DFT results

- ZnCoSi (space group P2_1/m, monoclinic): HSE06 calculated bandgap energy 0.00 eV
- Zn5SSe2Te2 (space group I4mm, tetragonal): vdW-DF-C09 formation enthalpy -0.34 eV atom⁻¹
- AlAuHf (space group F-43m, cubic): PET-OMAD-S (machine-learned potential) (remark: without LO-TO splitting) highest Γ-point phonon frequency 262 cm⁻¹
- CaSiAs2 (space group I-42d): PBEsol V/N 23.4 Å³/atom
- FeNi5 (space group P4/mmm): PBEsol (remark: without LO-TO splitting) highest Γ-point phonon frequency 299 cm⁻¹
- GePb2Te3 (space group P-3m1, trigonal), P = 6 GPa: LDA wavenumber of the lowest-lying optical phonon at the Brillouin zone centre (negative if imaginary) 52.87 cm⁻¹
- aluminum monoxycarbide (space group P-4m2, tetragonal), +2% biaxial strain in (001), no Poisson relaxation: TM E(ε) − E(0) 10.90 meV/atom, mean biaxial stress (tension positive) 7.740 GPa
- TiSi3C4 (space group Amm2, orthorhombic), uniaxial [010] strain of +0.75%: WC calculated bandgap energy 1.39 eV
- YSr2 (space group R-3m, rhombohedral): PBEsol V/N 42.0 Å³/atom
- TiCu5 (space group Cmmm): PBEsol V/N 12.2 Å³/atom
- lead diselenide (space group I4/mcm, tetragonal), +1.5% (001) biaxial strain: r2SCAN V/N 27.7 Å³/atom
- HfZrPb2O6 (space group R3m, rhombohedral): r2SCAN (remark: without LO-TO splitting) highest Γ-point phonon frequency 805 cm⁻¹